Crystal; System; Theory; Remark; Result
SiH3SiH2 on Si-terminated Mo5Si3(110); -; optB88-vdW//rev-vdW-DF2; the same calculation in rev-vdW-DF2 missed its lab check; formation energy relative to SiH4(g) and H2(g) -1.18 eV
WF adsorbed on Si-terminated tetragonal WSi2(112) precovered with 9.6 F per nm²; 1.24 nm² cell; optB88-vdW//rev-vdW-DF2; "the same calculation in rev-vdW-DF2 missed its lab check on clean surfaces; the surface itself rearranges; may include a further rebuilding of the surface"; "formation energy referenced to solid W and gas-phase HF and H2 0.10 eV; ΔE_ads relative to the clean surface (positive = weaker adsorption) 0.98 eV"
atomic H adsorbed on Si-terminated C54-TiSi2(111) precovered with 13.9 H per nm²; in-plane cell area 1.36 nm²; RPBE//rev-vdW-DF2; "the same calculation in rev-vdW-DF2 missed its lab check on clean surfaces; the surface itself rearranges; may include a further rebuilding of the surface"; "formation energy referenced to gas-phase H2 0.02 eV; ΔE_ads relative to the clean surface (positive = weaker adsorption) 0.15 eV"
COOH adsorbed on Rh(211) precovered with 1.7 (EtCp) per nm²; 1.78 nm² cell; rev-vdW-DF2; this method missed its lab check on clean surfaces; E_f [H2O(g)/CH4(g)/H2(g) reference] 0.81 eV
atomic C adsorbed on Si-terminated NiSi2(111) precovered with 15.6 Si per nm²; 1.15 nm² cell; rev-vdW-DF2; "this method missed its lab check on clean surfaces; the surface itself rearranges; an adsorbed state may be short-lived"; "formation energy relative to CH4(g) and H2(g) 2.98 eV; ΔE_ads relative to the clean surface (positive = weaker adsorption) -0.20 eV"
HCO adsorbed on Ir(211) precovered with 12.8 F per nm²; 1.09 nm² cell; r2SCAN+rVV10//rev-vdW-DF2; "the same calculation in rev-vdW-DF2 missed its lab check on clean surfaces; the layer rearranges into a higher form than its reference, and a lower one may exist"; "E_f [CH4(g)/H2O(g)/H2(g) reference] 1.64 eV; ΔE_ads relative to the clean surface (positive = weaker adsorption) 0.93 eV"
CHCHCCHCH adsorbed on the Al/Cu-terminated (001) surface of η2-CuAl, indexed with b < c < a; -; rev-vdW-DF2; this method missed its lab check; formation energy relative to CH4(g) and H2(g) 5.68 eV
S_O near the amorphous SiO2/MoS2 monolayer heterointerface; 3.2 Å into the amorphous SiO2 from interface 2, at a site bonded to 2 Si, Fermi level at the VBM of monolayer MoS2, against orthorhombic S8 and O2 molecules; r2SCAN+rVV10; "one site in one model; not checked against measurements"; formation energy of the defect with charge q = 0 3.47 eV
surface-bound Pt(c-C(CH2)CHCHCHCH) on Pt (111); -; RPBE//rev-vdW-DF2; "the same calculation in rev-vdW-DF2 missed its lab check; an adsorbate's ring lies on the surface, and has nearly left its metal"; formation energy referenced to solid Pt and gas-phase CH4 and H2 7.92 eV
a Ga vacancy near the interface of SiO2 on the polar faces of GaN; 1.2 Å into the GaN from interface 2, the N face, (000-1), of GaN against SiO2, at a site bonded to 4 N, Fermi level at the VBM of GaN, against α-Ga; DFT-HSE06; "one site in one model; the defect moves or rebonds away from this site; a hybrid's energy for a metal is a doubtful reference; not checked against measurements"; "formation energy of the defect with charge q = -1 8.04 eV; formation energy of the defect with charge q = -2 9.83 eV"
H interstitial near the nitrided SiO2–4H-SiC(11-20) interface; 1.4 Å into the amorphous SiO2 from interface 1, bonded to 1 N at charge +1, bonded to 1 Si at charge -1, Fermi level at the VBM of 4H-SiC, against H2 molecules; DFT-HSE06; "one site in one model; its depth differs with its charge; not checked against measurements"; formation energy of the defect with charge q = +1 -1.47 eV
interstitial fluorine near the interface between amorphous HfO2 and the underlying amorphous InGaZn4O7; 1.9 Å into the amorphous InGaZn4O7 from interface 1, bonded to 2 Zn at charge -1, Fermi level at the VBM of amorphous InGaZn4O7, against F2 molecules; HISS; "one site in one model; includes a wider rearrangement of the stack; the defect moves or rebonds away from this site; not checked against measurements"; formation energy of the defect with charge q = -1 0.23 eV
Si3N4/Si(001) interface with a nearby nitrogen vacancy; 2.3 Å deep in amorphous Si3N4 measured from interface 2, site bonded to 3 Si atoms, Fermi level at the VBM of Si, N2 molecules as reservoir; DFT-HSE06; "one site in one model; includes a wider rearrangement of the stack; the carrier is trapped on other atoms nearby; its rebonding leaves an atom further out short of a bond; not checked against measurements"; formation energy of the defect with charge q = 0 3.54 eV
Ta(NH3)Cp(CO)3 adsorbed on N-terminated ε-TaN(10-11); -; optB88-vdW//rev-vdW-DF2; "the same calculation in rev-vdW-DF2 missed its lab check; some starts fell apart, so it may be short-lived"; formation energy referenced to solid Ta and gas-phase CH4, H2O, NH3 and H2 5.66 eV
near-interface V_C at Al2O3/4H-SiC(0001); 1.4 Å into the 4H-SiC from interface 1, the Si face, (0001), of 4H-SiC against Al2O3, at a site bonded to 4 Si, Fermi level at the VBM of 4H-SiC, against graphite; DFT-HSE06; "one site in one model; not checked against measurements"; "formation energy of the defect with charge q = 0 4.45 eV; formation energy of the defect with charge q = -1 7.58 eV; formation energy of the defect with charge q = -2 10.30 eV"
Ni(CH2CHCH2) on Al-terminated Ni2Al3(10-11); -; optB88-vdW//rev-vdW-DF2; the same calculation in rev-vdW-DF2 missed its lab check; formation energy referenced to solid Ni and gas-phase CH4 and H2 1.41 eV